Calculated properties

Compound; Symmetry; Method; Remark; Result; lab value
Ga10 O20 Sr3 Ti1; C2/m; HSE06; -; "theoretical least direct gap 4.61 eV; theoretical band gap with spin-orbit coupling 4.58 eV"; -
C4H5CoN9; P21/c; HSE06; -; theoretical least direct gap 3.11 eV; -
Na3 Np1 S6 Sc2; C2/m; HSE06; -; theoretical least direct gap 1.81 eV; -
Cs1 Cu3 S4 Ti1; P21/m; HSE06; -; "theoretical least direct gap 2.84 eV; theoretical band gap with spin-orbit coupling 2.54 eV"; -
Cl2 Cu3 O4 Sr2; I4/mmm; HSE06; -; theoretical least direct gap 3.59 eV; -
F1 In1 Se1; C2/m; HSE06; -; "theoretical least direct gap 2.24 eV; theoretical band gap with spin-orbit coupling 1.86 eV"; -
Cr1 F6 Rb2 Tl1; Fm-3m; r2SCAN+U; -; "theoretical least direct gap 4.20 eV; theoretical band gap with spin-orbit coupling 4.01 eV"; -
I4 Mn3 O4 Sb2; Cmce; HSE06; -; "theoretical least direct gap 2.95 eV; theoretical band gap with spin-orbit coupling 2.88 eV"; -
Br2 Cl5 Cu2 Tl3; I4/mmm; HSE06; -; theoretical least direct gap 1.02 eV; -
F1 Gd1 Mo1 O4; P21/c; HSE06; -; theoretical least direct gap 5.43 eV; -
CsDyMgTe3; Cmcm; HSE06; 4f levels left out; "theoretical least direct gap 2.48 eV; theoretical band gap with spin-orbit coupling 2.11 eV; theoretical least direct gap with spin-orbit coupling 2.22 eV"; -
RbSrUCl6; P-31c; HSE06; -; theoretical least direct gap 3.30 eV; -
Na2FeSnO4; P2/m; HSE06; -; "theoretical least direct gap 1.78 eV; theoretical band gap with spin-orbit coupling 1.71 eV"; -
Cs1 Na1 Sb1 Tl1; R3m; HSE06; -; "theoretical least direct gap 1.37 eV; theoretical band gap with spin-orbit coupling 0.75 eV; theoretical least direct gap with spin-orbit coupling 0.95 eV"; -
orthorhombic CaCl2; Pnnm; HSE06; -; "theoretical least direct gap 7.06 eV; theoretical band gap with spin-orbit coupling 7.03 eV"; band gap = 10.5 eV (single crystal, XPS and quantum yield)
Ba1 Pb5 S6; C2/m; HSE06; -; "theoretical least direct gap 1.56 eV; theoretical band gap with spin-orbit coupling 1.07 eV; theoretical least direct gap with spin-orbit coupling 1.07 eV"; -
K2 Li2 O4 Si1; P-1; HSE06; -; "theoretical least direct gap 6.03 eV; theoretical band gap with spin-orbit coupling 5.90 eV"; -
C14H8Br2F2O2; P21/c; HSE06; -; "theoretical least direct gap 4.88 eV; theoretical band gap with spin-orbit coupling 4.88 eV"; -
KAgC2; P4/mmm; HSE06; -; "theoretical least direct gap 3.58 eV; theoretical band gap with spin-orbit coupling 3.31 eV"; -
RbFeF3; Cmmm; HSE06; -; theoretical least direct gap 4.14 eV; -
Cu1 Li1 O12 V4; C2; HSE06; -; theoretical least direct gap 2.25 eV; -
Sm2OSeF2; P63/m; HSE06; 4f levels left out; theoretical least direct gap 3.73 eV; -
Rb3Sm2HoTe6; C2/m; HSE06; 4f levels left out; theoretical least direct gap 2.54 eV; -
Na3In3IrO8; R-3m; HSE06; -; theoretical least direct gap 1.49 eV; -
As1 Ce1 O2 Y1; I4mm; HSE06; -; "theoretical least direct gap 0.58 eV; theoretical band gap with spin-orbit coupling 0.38 eV; theoretical least direct gap with spin-orbit coupling 0.39 eV"; -
BaCu4Te3; Cmcm; HSE06; -; "theoretical least direct gap 0.73 eV; theoretical band gap with spin-orbit coupling 0.39 eV; theoretical least direct gap with spin-orbit coupling 0.61 eV"; -
Be1 Rb1 S4 U1; P21/m; HSE06; -; theoretical least direct gap 1.01 eV; -
herzenbergite (tin monosulfide); -; GW (G0W0@r2SCAN); -; "theoretical least direct gap 1.69 eV; quasiparticle weight at valence top 0.77; quasiparticle weight at conduction bottom 0.79; theoretical band gap with spin-orbit coupling 1.36 eV; theoretical least direct gap with spin-orbit coupling 1.67 eV"; smallest direct gap = 1.3 eV (orthorhombic), band gap = 1.08 eV (300 K, optical absorption)
Ca1 Cu1 O2; C2/m; HSE06; -; theoretical least direct gap 3.94 eV; -
Ba3CaRu2O9; P63/mmc; HSE06; -; theoretical least direct gap 2.74 eV; -
CsGdZnSe3; Cmcm; HSE06; -; theoretical least direct gap 3.09 eV; -
F7 Li2 Pa1; C2/c; HSE06; -; "theoretical least direct gap 6.42 eV; theoretical band gap with spin-orbit coupling 6.10 eV; theoretical least direct gap with spin-orbit coupling 6.10 eV"; -